Computed values

Within GFN1-xTB (tight binding), 2H-gallium(III) arsenide (+2% (10-10) biaxial strain, out-of-plane dimension fixed) is found to have a strain energy of 7.749 meV/atom and a ⟨σ_∥⟩ (tension positive) of 2.457 GPa. Within r²SCAN+rVV10, PbSnO2 (#99) ((001)-plane biaxial strain: -3%) is found to have a strain energy of 18.38 meV/atom and a ⟨σ_∥⟩ (tension positive) of -5.381 GPa. Within rigid-ion Morse (force field), ordered Ge0.5Si0.5O2 (#113) (+2.4% (001) biaxial strain, out-of-plane dimension fixed) is found to have a strain energy of 17.16 meV/atom and a ⟨σ_∥⟩ (tension positive) of 11.87 GPa. SiGe5N8 (Pm) (+1.6% biaxial strain in the (001) plane) was studied in SevenNet-l3i5+D3(BJ) (machine-learned potential), where its strain energy equals 6.099 meV/atom and its ⟨σ_∥⟩ (tension positive) equals 4.983 GPa. Cs4HfSnCl12 (R-3m) (+1.5% biaxial strain in the (10-10) plane) was studied in DFT-LDA, where its strain energy equals 1.493 meV/atom and its ⟨σ_∥⟩ (tension positive) equals 0.541 GPa. Within DFT (PBE), ordered Sn0.4Si0.6C (#8) (uniaxial strain ∥ [010]: -2.4%) is found to have a strain energy of 8.063 meV/atom and a uniaxial stress (+ tensile, − compressive) of -8.468 GPa. Within SevenNet-0 (machine-learned potential), NiFeMn (#8) (uniaxial strain ∥ [010]: -1.5%) is found to have a strain energy of 2.567 meV/atom and a uniaxial stress (+ tensile, − compressive) of -5.420 GPa. WS2 (tungsten disulphide) (#194) (+2% [11-20] uniaxial strain, lateral dimensions fixed) was studied in PBE+D3(BJ), where its strain energy equals 5.215 meV/atom and its uniaxial stress (+ tensile, − compressive) equals 4.670 GPa.